First-principles data

Task: estimate the DFT-PBEsol result for the (101) surface of Ca2MgCu4 in I4/mcm (6.0 Å film).
Answer: calculated band gap 0.00 eV

Q: What does DFT-HSE06 give for cubic LiCu$_3$ZrSe$_4$ in P$\bar{4}$3m, #215?
A: The calculated band gap is 2.70 eV.

Q: What does SCAN give for Hg2SnGeAs2P2 in C2?
A: The calculated band gap is 0.00 eV.

Task: estimate the DFT (LDA) result for the (010) surface of BaNiGe in Pnma (4.2 Å film).
Answer: calculated band gap 0.17 eV